{"formula": "unpassivated, adsorbate-free Ge(001) surface, 2×1", "case": "reaction Sn (second layer) + Ge (top layer) → Sn (top layer) + Ge (second layer) (direct exchange between the top two layers; the two bonded atoms swap places directly, with no adatom or vacancy to help), 2.56 nm² cell", "xc": "r2SCAN+rVV10", "remark": "not checked against measurements; a bare dimer is flat rather than buckled in some state", "reaction energy [eV]": -0.22, "reaction energy (to the product, at the best site found) [eV]": -0.29}
{"formula": "one W atom on free-standing monolayer 1H-MoTe2 with one Mo vacancy", "case": "where it lands, in a periodic sheet of 62 atoms", "xc": "HSE06+rVV10 on r2SCAN+rVV10 geometries", "highest filled level relative to the vacuum (on the atom's side) [eV]": -4.95, "lowest empty level relative to the vacuum (on the atom's side) [eV]": -4.14}
{"formula": "bixbyite In₂O₃(111) with a bridging hydroxyl coverage of 3.4 OH/nm²", "case": "reaction O-H* + Si2Cl6 → O-Si(SiCl3)Cl2* + HCl (first ligand exchange; SiCl3 = trichlorosilyl), 1.78 nm² cell", "xc": "transition-state theory on ωB97M-V//r2SCAN+rVV10", "remark": "r2SCAN+rVV10 missed its lab check on barriers; other bonds change too", "log10 of the rate constant of crossing the barrier in s⁻¹ (from the adsorbed state, 100 °C)": 4.9, "log10 of the rate constant of crossing the barrier in s⁻¹ (from the adsorbed state, 200 °C)": 6.4, "log10 of the rate constant of crossing the barrier in s⁻¹ (from the adsorbed state, 300 °C)": 7.4, "log10 of the rate constant of crossing the barrier in s⁻¹ (from the adsorbed state, 400 °C)": 8.0}
{"formula": "low-density SiO₂ glass", "case": "one Cl2 molecule, at one cell's lowest site, centred 3.13 Å from the nearest atom of the undisturbed glass, closest contact Cl to O 3.14 Å", "xc": "rev-vdW-DF2 on r2SCAN+rVV10 geometries", "remark": "not checked against measurements; the glass is a bond-switching model", "solution energy (from the free gas, negative if bound) [eV]": -0.49}
{"formula": "gas-phase decomposition of the Sb(SH)₃⁻ anion to SH⁻ and neutral Sb(SH)₂", "xc": "ωB97M-V//ωB97X-D3(BJ)", "remark": "not checked against measurements", "dissociation energy at 0 K [eV]": 1.39}
{"formula": "an isolated pair of neutral He and Lu atoms", "case": "lowest electronic state found, relative to the separate atoms", "xc": "scalar-relativistic MP2", "remark": "not checked against measurements; less sure, as one determinant describes the pair poorly", "interaction energy (1.8 Å apart) [eV]": 1.370, "interaction energy (2 Å apart) [eV]": 0.984, "interaction energy (2.2 Å apart) [eV]": 0.729, "interaction energy (2.4 Å apart) [eV]": 0.514, "interaction energy (2.6 Å apart) [eV]": 0.356, "interaction energy (2.8 Å apart) [eV]": 0.240}
{"formula": "amorphous InGaZnO_x (In/Ga/Zn molar ratio 3/2/1)", "case": "In atom (neighbours O at 2.14, 2.16, 2.17 and 2.27 Å; H at 1.79 Å; nearest metal Ga at 2.98 Å; 1.79 Å from the defect) at an O vacancy holding two H (charge +2; as one H on metal and a hydroxyl; the missing O was bonded to 2 In and 1 Zn; nearest metals In at 1.9 Å, Zn at 2.3 Å, In at 2.6 Å, Ga at 2.9 Å and Ga at 3.3 Å)", "xc": "HSE06 on r2SCAN geometries", "remark": "such values missed their lab check, which had only other elements; a learned potential made the glass", "quadrupole coupling C_Q of ¹¹⁵In [MHz]": -233, "field-gradient asymmetry η": 0.78}
{"formula": "amorphous TiO₂ surface with an OH density of 4.1 nm⁻²", "case": "reaction O-H* + HfCl4 → O-HfCl3* + HCl at a full inhibitor layer of trimethoxy(propyl)silane (bound by Si(nPr)(OMe)3 + H* → SiC5H13O2* + CH4O; 2.0 per nm²), 1.46 nm² cell, gas at 10 Pa", "xc": "transition-state theory on HSE06-D3(BJ)//r2SCAN+rVV10", "remark": "not checked against measurements; from a constrained structure, not a true saddle; one patch of a glass that a learned potential made; the rate leaves out the wait in a deeper state, so may be far too fast; the top may be a constrained point on the way into the layer; with estimated vibrations", "Arrhenius activation energy of the reaction from the adsorbed state (250 °C) [eV]": 0.89, "log10 of the rate constant of the reaction from the adsorbed state in s⁻¹ (250 °C)": 4.9, "log10 of the reaction probability per collision (250 °C)": -0.3}
{"formula": "Mn solute atom in the Σ9 (114)/[11̄0] symmetric tilt GB of face-centred cubic Ir", "case": "one solute atom per 1.25 nm²", "xc": "GGA-PBEsol", "remark": "only its sign in r2SCAN was checked against measurements; the parted cell's thin grains changed as it relaxed", "Rice-Wang change in the work of separation per solute atom (negative if embrittling) (solute at its most stable site on either fracture surface) [eV]": -0.11}
{"formula": "a (001) superlattice of rutile TiO2 and SnO2", "case": "2 and 2 cation planes in turn, stress-free, space group P-421m", "xc": "r2SCAN+rVV10", "remark": "not checked against measurements", "share of O in the valence band edge": 1, "share of Ti in the conduction band edge": 0.87, "share of Sn in the conduction band edge": 0.10}
{"formula": "vacancy of S beside a vacancy of S across the layer in free-standing monolayer GeS (puckered)", "xc": "dielectric-dependent range-separated hybrid r2SCAN", "remark": "an unsure charge correction; such values missed their lab check", "transition level above valence band (-1/-2) [eV]": 2.81, "transition level below conduction band (-1/-2) [eV]": 0.65, "transition level relative to the vacuum level (-1/-2) [eV]": -3.33}
{"formula": "amorphous In-Ga mixed oxide with a molar In-to-Ga ratio of 1:1", "case": "O atom (bonded to 2 In and 2 Ga at 1.89 to 2.51 Å), defect-free, quenched sample 2", "xc": "r2SCAN with semicore states", "remark": "such values missed their lab check; a learned potential made the glass", "quadrupole coupling C_Q of ¹⁷O [MHz]": -3.11}
{"formula": "180° domain wall on (101̄0) in wurtzite-type AlN containing a N vacancy", "case": "the zigzag inversion boundary IDB*, charge +3, one defect per 185 Å² of wall, wall moving held flat", "xc": "HSE06 on r2SCAN+rVV10 geometries", "remark": "not checked against measurements", "barrier for the same area of wall without the defect [eV]": 5.947}
{"formula": "a free-standing (010) film of 6 cation layers cut from monoclinic (P21/c) ZrO2", "case": "with 1 × (O replaced by NH) on each face per 27 Å² cell", "xc": "one-shot HSE06 on r2SCAN+rVV10 orbitals and geometries", "remark": "this method missed its lab check; sensitive to the arrangement of H; the k-mesh can miss a band edge", "ionisation energy (from the bulk band edge, mean of both faces) [eV]": 7.72}
{"formula": "reaction Ru(C2H5)Cp(CO)2* → Ru(C2H4)Cp(CO)2* + H* on Ru(0001) precovered with 5.0 C2H5 per nm²", "case": "1.59 nm² cell", "xc": "rev-vdW-DF2", "remark": "the layer rearranges into a higher form than its reference, and a lower one may exist; the search may have missed a lower arrangement of the layer", "C-H distance in the transition state (breaking bond) [Å]": 1.51, "magnitude of the transition state's imaginary frequency (rigid slab) [cm-1]": 780, "net Bader charge on the adsorbate in the transition state [e]": -1.17, "zero-point correction to the forward barrier [eV]": -0.20}
{"formula": "*Mo(NH₂)I₄ → *Mo(HI)(NH)I₃ on β-Mo₂N(001) (Mo/N termination)", "xc": "harmonic transition-state theory on optB88-vdW//rev-vdW-DF2", "remark": "the same calculation in rev-vdW-DF2 missed its lab check on barriers; only an estimate, as no saddle converged", "log10 of the forward rate constant in s⁻¹ (200 °C)": -1.6, "log10 of the forward rate constant in s⁻¹ (300 °C)": 1.3, "log10 of the forward rate constant in s⁻¹ (400 °C)": 3.3}
{"formula": "an O vacancy near the interface of amorphous Al2O3 on amorphous InGaZnO4", "case": "1.6 Å into the amorphous InGaZnO4 from interface 2, total charge 0, reaction: the O vacancy + H2 → 2 H on its cations", "xc": "HISS + transition-state theory with a kT/h prefactor", "remark": "one path at one site in one model; not checked against measurements", "log10 of the zero-point-corrected forward rate per second (at 125 °C)": -3.7, "log10 of the zero-point-corrected forward rate per second (at 400 °C)": 3.3, "log10 of the zero-point-corrected reverse rate per second (at 125 °C)": 0.1, "log10 of the zero-point-corrected reverse rate per second (at 400 °C)": 5.5}
{"formula": "SiIN(C(CH₃)(NCH₃))(CH₃)* on CoSi(100) (Co/Si termination)", "xc": "optB88-vdW//rev-vdW-DF2", "remark": "the same calculation in rev-vdW-DF2 missed its lab check; an adsorbate has partly split; close to its periodic image, so may depend on the cell's size", "formation energy (against CH4(g), NH3(g), SiH4(g), HI(g) and H2(g)) [eV]": 0.86}
{"formula": "gaseous MoO2Cl⁻", "case": "triplet, anion of: chlorodioxomolybdenum", "xc": "ωB97X-D3(BJ)", "remark": "a ground state's spin is unsure", "Hirshfeld charge on the Mo atom [e]": 0.48, "Hirshfeld charge on each O atom [e]": -0.53, "Hirshfeld charge on the Cl atom [e]": -0.43, "Hirshfeld spin population on the Mo atom": 1.80, "Hirshfeld spin population on each O atom": 0.05, "Hirshfeld spin population on the Cl atom": 0.10}
{"formula": "amorphous InGaZnO4 (cooled at 3 K/ps)", "case": "Zn atom (bonded to 5 O at 1.93 to 2.21 Å), defect-free, quenched sample 5", "xc": "r²SCAN", "remark": "such values missed their lab check; a learned potential made the glass", "quadrupole coupling C_Q of ⁶⁷Zn [MHz]": -17.9, "field-gradient asymmetry η": 0.11}
{"formula": "free pair of neutral nickel and rubidium atoms", "case": "lowest electronic state found, classical scattering by the repulsive part of the potential, by centre-of-mass energy", "xc": "scalar-relativistic MP2", "remark": "not checked against measurements; less sure, as one determinant describes the pair poorly; far from CCSD(T), as second order isn't enough", "momentum-transfer cross section (at 100 eV) [Å²]": 3.66, "momentum-transfer cross section (at 300 eV) [Å²]": 2.35, "momentum-transfer cross section (at 1000 eV) [Å²]": 1.34, "momentum-transfer cross section (at 3000 eV) [Å²]": 0.692}
{"formula": "amorphous In-Ga-Zn oxide (In:Ga:Zn = 4:1:1)", "case": "O atom (bonded to 3 In and 1 Ga; 3.01 Å from the defect) at interstitial H (charge +1; as a hydroxyl; nearest metals In at 2.7 Å, In at 2.7 Å, In at 2.8 Å, In at 3.0 Å and In at 3.1 Å)", "xc": "r²SCAN", "remark": "such values missed their lab check; a learned potential made the glass; the structure isn't a minimum in HSE06; includes a lasting rearrangement of the glass", "quadrupole coupling C_Q of ¹⁷O [MHz]": 3.17, "field-gradient asymmetry η": 0.49}
{"formula": "rutile TiO₂–SiO₂ with (100) superlattice ordering", "case": "1 and 3 cation planes in turn, stress-free, space group P2/m, the ideal rutile cell's axes, single domain at 0 K and fixed strain", "xc": "LDA", "remark": "the same calculation in r2SCAN+rVV10 missed its lab check; undoped rutile TiO2 comes out much too soft", "permittivity between fields of ±1 MV/cm (normal to the layers)": 15.3, "polarization induced by 1 MV/cm (normal to the layers) [μC/cm²]": 1.27, "energy density stored at 1 MV/cm (normal to the layers) [J/cm³]": 0.64}
{"formula": "monoclinic ZrO₂, space group P21/c, doped with gadolinium (12.5% of cation sites) and containing 3.12% compensating oxygen vacancies", "case": "stress-free, one quasi-random Zr28Gd4O62 cell", "xc": "LDA", "remark": "not checked against measurements", "mean optical permittivity": 5.14}
{"formula": "SiO₂ on the (001) surface of Si₀.₇₅Ge₀.₂₅ constrained in plane to the silicon lattice", "case": "O atom (bonded to 2 Si at 1.62 to 1.64 Å with an angle of 133°; 3.4 Å from the defect's centre; 3.0 Å into the amorphous SiO2 from the interface) at an O vacancy (charge 0; 0.7 Å into the amorphous SiO2 from the interface) in a stack", "xc": "r2SCAN ΔSCF on HSE06 geometries", "remark": "atoms' shifts narrowly missed their lab check; one small model of the interface; the alloy is an ordered stand-in", "core-level O 1s binding-energy shift (relative to the mean line inside the amorphous SiO2 without the defect) [eV]": -0.19}
{"formula": "Ni4 cluster on Ag(111)", "case": "unreacted with the surface", "xc": "r2SCAN+rVV10", "remark": "this method missed its lab check", "energy of the heaped or upright form less the flat-lying form [eV]": -0.03}
{"formula": "rock salt AlN with Zn on 16.7% of the cation sites and V on 8.33% of the cation sites", "case": "stress-free, one quasi-random Al36Zn8V4N48 cell", "xc": "r2SCAN+rVV10", "remark": "not checked against measurements", "lattice constant a [Å]": 4.099}
{"formula": "Br-covered Cu(110) at a coverage of 2.8 Br atoms/nm², starting from the clean surface", "case": "reaction HBr(g) → Br(surface) + 1/2 H2(g), 0.72 nm² cell", "xc": "rev-vdW-DF2//r2SCAN+rVV10", "remark": "r2SCAN+rVV10 missed its lab check", "mean reaction energy (from zero up to this coverage) [eV]": -1.59}
{"formula": "TiN (100), bare", "case": "reaction MoCl5 → MoCl4* + Cl* at a full inhibitor layer of acetic acid (bound by AcOH → C2H3O2* + ½ H2; 5.6 per nm²), 1.78 nm² cell", "xc": "r2SCAN+rVV10", "remark": "not checked against measurements; from a constrained structure, not a true saddle", "transition-state energy (relative to the separated reactants) [eV]": 0.26, "shift of the transition-state energy by the inhibitor (inhibited less uninhibited surface, each at its best site) [eV]": 5.89}
{"formula": "R-type 2L-BN in a sliding-induced stacking transition from Ab Bc to Ab Ca", "case": "at -4% biaxial strain, sites lettered from the bottom, anions in capitals", "xc": "LDA", "remark": "not checked against measurements", "energy of a shear domain wall (Frenkel-Kontorova model) [eV/nm]": 0.710, "energy of a tensile domain wall (Frenkel-Kontorova model) [eV/nm]": 1.241, "width of a tensile domain wall (Frenkel-Kontorova model) [nm]": 12.10}
{"formula": "α-AlF3(01-12) with one added AlF3 unit", "case": "ligand transfer F* + Si(CH3)4 → CH3* + SiF(CH3)3, which hands CH3 to the added Al atom (originally bonded to 5 F), 1.92 nm² cell", "xc": "r2SCAN+rVV10", "remark": "not checked against measurements", "adsorption energy before reaction (negative if bound) [eV]": -0.92, "reaction energy (from the separated reactants to the adsorbed products, before desorption) [eV]": -1.01, "reaction energy (from the separated reactants to the separated products, in the surface's lowest form found) [eV]": 0.17}
{"formula": "wurtzite AlN doped with 33.3% Nd on the cation sites", "case": "stress-free, one quasi-random Al32Nd16N48 cell", "xc": "HSE", "remark": "not checked against measurements", "lattice constant a [Å]": 3.374, "lattice constant c [Å]": 5.324}